Simulation summary

At the PET-OMat-S (machine-learned potential) level, TiCoBi in F-43m shows a volume per atom of 18 Å3/atom.

At the PBE level, rhombohedral CdMnO₂ in R3̄m, No. 166 ((0001) in-plane biaxial strain of -2.4%) shows a volume per atom of 12 Å3/atom.

At the PBEsol level, hexagonal Na₂AgSn in P6₃/mmc, No. 194 (ε_[0001] = +2.25%, uniaxial) shows a D(E) averaged from about 0.2 eV below to about 0.2 eV above EF of 0.546 states/eV per atom.

According to MACE-MPA-0 (machine-learned potential), RuPC in Pmm2 (remark: without LO-TO splitting) has a highest Γ-point phonon frequency of 517 1/cm.

According to RPBE, orthorhombic FeSb in Cmcm, No. 63 ((001) in-plane biaxial strain of +1%) has a magnetic moment per atom of 0.0 Bohr magnetons per atom.

At the MACE-MPA-0 (machine-learned potential) level, gamma′-Ni₂Fe₂N shows a Hill shear modulus of 87.59 GPa, a Young's modulus (Voigt–Reuss–Hill average) of 226.0 GPa, a c11 of 261.6 GPa, a c12 of 110.7 GPa, a c13 of 120.9 GPa and a c33 of 429.6 GPa.

According to r2SCAN, NaLaRu2O6 in P4/mmm (remark: doubtful) has a magnetic moment per atom of 0.4 Bohr magnetons per atom.

At the SevenNet-0+D3(BJ) (machine-learned potential) level, rhombohedral BiSbTe₃ in R3m, No. 160 (ε_[112̄0] = -1.5%, uniaxial) shows an E(ε) − E(0) of 0.686 meV/atom and a stress along the uniaxial loading direction (positive for tension) of -0.455 GPa.

According to PET-OMat-S+D3(BJ) (machine-learned potential), Y2ScAlN4 in R3m (R3m order with 10% unlike pairs) has a ΔE relative to the R3m ordered structure (20% unlike pairs) of 13.97 meV/atom.

According to PBE, trigonal TaWTi in P3m1, No. 156 has a heat of formation of 0.3 eV/atom.

According to LDA, cubic Co₃Pt in Pm3̄m, No. 221 (at 5 GPa) has a magnetic moment per atom of 1.3 Bohr magnetons per atom.

At the PW91 level, hexagonal SbTe in P6₃/mmc, No. 194 (relaxed from the NiAs structure type) (remark: doubtful: it includes the strain energy of another functional's geometry) shows a total energy with respect to the P3̄m1 structure of 196.7 meV/atom.

At the PBEsol level, Cd5ZnO6 in Cm shows a density of 6.907 g cm⁻³, an average nearest-neighbor distance of 2.159 angstrom, a lattice parameter a of 11.45 angstrom, a b-axis lattice constant of 3.764 angstrom, a c-axis length of 8.072 angstrom and a conventional unit-cell parameter β of 90.43 deg.

According to PBEsol, rhombohedral Ag₃SbO₃ in R3c, No. 161 has an electron effective mass of 1.23 m0.

According to PBEsol, orthorhombic HfZrW₂Mo₂ in Imm2, No. 44 (at 6 GPa) has a D(E) averaged from about 0.2 eV below to about 0.2 eV above EF of 0.472 states/eV per atom.

According to vdW-DF-C09, monoclinic RbAlPBr in Cc, No. 9 ((100) in-plane biaxial strain of +1%) (remark: doubtful) has an electron effective mass of 0.28 m0.